Simulation summary

Li$_3$CuNp$_2$S$_6$ (No. 12) was studied in r²SCAN, where its main component V$_{zz}$ of the EFG tensor at Cu equals 0.65 ×10²¹ V/m², its copper electric field gradient (EFG) asymmetry parameter equals 0.18, its magnitude of the Cu quadrupole coupling constant equals 3.46 MHz and its highest pure quadrupole resonance frequency of copper equals 1.74 MHz.

AgZn$_2$Ga (No. 44) was studied in r²SCAN, where its main component V$_{zz}$ of the EFG tensor at Ag equals -0.92 ×10²¹ V/m², its silver electric field gradient (EFG) asymmetry parameter equals 0.20, its main component V$_{zz}$ of the EFG tensor at Zn equals -1.24 ×10²¹ V/m², its zinc electric field gradient (EFG) asymmetry parameter equals 0.77, its magnitude of the Zn quadrupole coupling constant equals 3.65 MHz and its highest pure quadrupole resonance frequency of zinc equals 1.00 MHz.

Within r²SCAN, ZrBe$_2$ (No. 191) is found to have a main component V$_{zz}$ of the EFG tensor at Zr of -10.4 ×10²¹ V/m², a zirconium electric field gradient (EFG) asymmetry parameter of 0.00, a magnitude of the Zr quadrupole coupling constant of 44.2 MHz, a highest pure quadrupole resonance frequency of zirconium of 13.3 MHz, a main component V$_{zz}$ of the EFG tensor at Be of 0.43 ×10²¹ V/m² and a beryllium electric field gradient (EFG) asymmetry parameter of 0.00.

Within r²SCAN, LaYGe (I4/mmm) is found to have a main component V$_{zz}$ of the EFG tensor at La of -1.09 ×10²¹ V/m², a lanthanum electric field gradient (EFG) asymmetry parameter of 0.00, a magnitude of the La quadrupole coupling constant of 5.44 MHz, a highest pure quadrupole resonance frequency of lanthanum of 1.17 MHz, a main component V$_{zz}$ of the EFG tensor at Y of 7.04 ×10²¹ V/m² and an yttrium electric field gradient (EFG) asymmetry parameter of 0.76.

Within r²SCAN, ScZr5 (Cmmm) is found to have a main component V$_{zz}$ of the EFG tensor at Sc of 0.24 ×10²¹ V/m², a scandium electric field gradient (EFG) asymmetry parameter of 0.56, a magnitude of the Sc quadrupole coupling constant of 1.29 MHz and a highest pure quadrupole resonance frequency of scandium of 0.268 MHz.

SrPd$_9$Ga$_2$ (No. 141) was studied in r²SCAN, where its main component V$_{zz}$ of the EFG tensor at Sr equals -0.24 ×10²¹ V/m², its strontium electric field gradient (EFG) asymmetry parameter equals 0.00, its magnitude of the Sr quadrupole coupling constant equals 1.75 MHz, its highest pure quadrupole resonance frequency of strontium equals 0.291 MHz, its main component V$_{zz}$ of the EFG tensor at Ga equals 5.22 ×10²¹ V/m² and its gallium electric field gradient (EFG) asymmetry parameter equals 0.11.

BaRhAl$_4$Si$_2$ (No. 123) was studied in r²SCAN, where its main component V$_{zz}$ of the EFG tensor at Al equals 2.72 ×10²¹ V/m², its aluminum electric field gradient (EFG) asymmetry parameter equals 0.57, its magnitude of the Al quadrupole coupling constant equals 9.63 MHz, its highest pure quadrupole resonance frequency of aluminum equals 2.74 MHz, its main component V$_{zz}$ of the EFG tensor at Si equals 2.24 ×10²¹ V/m² and its silicon electric field gradient (EFG) asymmetry parameter equals 0.00.

TbOs$_2$Si$_2$ (No. 139) was studied in r²SCAN, where its main component V$_{zz}$ of the EFG tensor at Si equals 1.78 ×10²¹ V/m² and its silicon electric field gradient (EFG) asymmetry parameter equals 0.00.

ZrPd9Te2 (P4/mmm) was studied in r²SCAN, where its main component V$_{zz}$ of the EFG tensor at Zr equals 1.01 ×10²¹ V/m², its zirconium electric field gradient (EFG) asymmetry parameter equals 0.00, its magnitude of the Zr quadrupole coupling constant equals 4.29 MHz, its highest pure quadrupole resonance frequency of zirconium equals 1.29 MHz, its main component V$_{zz}$ of the EFG tensor at Te equals 1.47 ×10²¹ V/m² and its tellurium electric field gradient (EFG) asymmetry parameter equals 0.00.

CsCeAgSe$_3$ (No. 11) was studied in r2SCAN+rVV10, where its main component V$_{zz}$ of the EFG tensor at Cs equals -4.55 ×10²¹ V/m², its cesium electric field gradient (EFG) asymmetry parameter equals 0.77, its magnitude of the Cs quadrupole coupling constant equals 0.377 MHz, its highest pure quadrupole resonance frequency of cesium equals 0.076 MHz, its main component V$_{zz}$ of the EFG tensor at Ag equals 1.13 ×10²¹ V/m² and its silver electric field gradient (EFG) asymmetry parameter equals 0.99.

Within r²SCAN, CrFe$_4$Ir (No. 216) is found to have a main component V$_{zz}$ of the EFG tensor at Cr of 0.00 ×10²¹ V/m², a main component V$_{zz}$ of the EFG tensor at Fe of -6.96 ×10²¹ V/m², an iron electric field gradient (EFG) asymmetry parameter of 0.00 and a main component V$_{zz}$ of the EFG tensor at Ir of 0.00 ×10²¹ V/m².

V$_6$FePt (No. 200) was studied in r²SCAN, where its main component V$_{zz}$ of the EFG tensor at V equals 2.12 ×10²¹ V/m², its vanadium electric field gradient (EFG) asymmetry parameter equals 0.08, its magnitude of the V quadrupole coupling constant equals 2.67 MHz, its highest pure quadrupole resonance frequency of vanadium equals 0.572 MHz, its main component V$_{zz}$ of the EFG tensor at Fe equals 0.00 ×10²¹ V/m² and its main component V$_{zz}$ of the EFG tensor at Pt equals 0.00 ×10²¹ V/m².